GaRh2Se4 (Fd-3m) by r2SCAN => C11 103 GPa, C12 66.8 GPa, C44 35.6 GPa
Y3Ag3SnS8 (R-3m) by r2SCAN => hydrostatic pressure coefficient of the energy gap -44.1 meV/GPa, theoretical dE_g/d ln V 2.62 eV, theoretical volume deformation potential of the minimum direct band gap 2.74 eV, hydrostatic bulk modulus 59.4 GPa
Ta2Se3 (C2/m, no. 12) by r2SCAN => shear modulus of elasticity 42.4 GPa, Young's modulus E 104 GPa, Poisson coefficient 0.23, density ρ 9.66 g/cm³, hydrostatic bulk modulus 49.9 GPa, elastic anisotropy index Aᵁ 2.3 [observed: Ta2Se3 (Mo2S3 type, P21/m): density 10.04 g/cm³ (X-ray density, X-ray diffraction)]
LaMgAgSn2 (I-4m2, no. 119) by r2SCAN => volume-normalized absorption cross section of a small nanosphere in water (400–700 nm) 14 μm²/μm³, volume-normalized absorption cross section of a small nanosphere in water (700–1350 nm) 6.7 μm²/μm³